decomposition of surface-bound CH3 to surface-bound CH2 and hydrogen adatom on Mo(111) by RPBE//rev-vdW-DF2 (remark: not checked against measurements) -> reaction energy with each species adsorbed separately -0.05 eV
the reaction CH2CHCHC* + O* → CHCHCHC* + OH* on Ru(10-11) by rev-vdW-DF2 (remark: not checked against measurements) -> reaction energy with each species adsorbed separately 0.15 eV